Calculated properties

ordered Rb₀.₅K₀.₅TlBr₀.₅Cl₁.₅ (space group #6) / PBEsol / atomic volume: 33.3 Å^3/atom
GaCdAsS (space group #160), (0001) biaxial strain, ε = +1% / r2SCAN / cell length a: 4.091 Å / lattice constant c: 20.11 Å / theoretical density: 4.941 g/cc / average nearest-neighbor distance: 2.427 Å / minimum first-shell distance around As: 2.478 Å / distance from As to its farthest first-shell neighbor: 2.614 Å
Cd₄PbS₃Se₂ (space group #12) / PET-OMat-S (machine-learned potential) / atomic volume: 23.2 Å^3/atom
Mn2FeNi (space group Pmm2), at 2 GPa / LDA / density of states within about 0.2 eV of the Fermi energy: 1.123 states/eV per atom / average Fermi velocity: 2.294 10⁵ m/s